Computed values

With r2SCAN+U, we obtain for Mg2NiO3 in P-3m1 (at 300 K) a median MFP of heat-carrying phonons of 41 nm, a median v_g (heat carriers) of 4.7 km s⁻¹ and a median τ_ph (heat carriers) of 8.2 ps.